DFT results

Within PBEsol, a (001) superlattice of rutile TiO2 and GeO2 (2 and 2 cation planes in turn, stress-free, space group P-421m, the ideal rutile cell's axes a ≤ b, single domain at 0 K and fixed strain) (remark: the same calculation in r2SCAN+rVV10 missed its lab check; undoped rutile TiO2 comes out much too soft) is found to have an average static permittivity ⟨ε$_{s}$⟩ of 255, an out-of-plane static dielectric constant of 31.1, a zero-frequency relative permittivity along a of 367, a static κ along the b axis of 367 and a static dielectric constant along c of 31.1. monoclinic ZrO$_{2}$ (P21/c) alloyed with Y and Nb at 6.25% and 6.25% of the metal sites, respectively (clamped to the polar phase's (001) plane at 0% biaxial strain, in its own lowest orientation, one quasi-random Zr28Y2Nb2O64 cell) was studied in r2SCAN (remark: not checked against measurements), where its mean static dielectric constant at fixed strain equals 21.1, its strain-clamped static relative permittivity normal to the film, longest cell axis out of plane and unique twofold axis in plane equals 17.2, its one third of the trace of the optical dielectric tensor equals 4.92, its smallest principal component of the clamped static dielectric tensor equals 16.9, its middle eigenvalue of the static dielectric tensor at fixed strain equals 23.1 and its largest eigenvalue of the static dielectric tensor at fixed strain equals 23.4. monoclinic (P21/c) Hf0.25Zr0.75O2 with Ge on 6.25% of the cation sites (stress-free, one quasi-random Zr23Hf7Ge2O64 cell) was studied in r2SCAN, where its mean static dielectric constant at fixed strain equals 19.8, its smallest principal component of the clamped static dielectric tensor equals 16.9, its middle eigenvalue of the static dielectric tensor at fixed strain equals 20.3 and its largest eigenvalue of the static dielectric tensor at fixed strain equals 22.2. layered perovskite Sr$_{2}$TiO$_{4}$ (Ruddlesden-Popper type) with Ca occupying 4 of the Sr sites in every 4 formula units (lowest arrangement found, stress-free, space group P-421m, the ideal Ruddlesden-Popper cell's axes a ≤ b, single domain at 0 K and fixed strain) was studied in PBEsol (remark: the same calculation in r2SCAN+rVV10 missed its lab check), where its average static permittivity ⟨ε$_{s}$⟩ equals 58.0, its zero-frequency relative permittivity along a equals 77.1, its static κ along the b axis equals 77.1 and its static dielectric constant along c equals 19.8.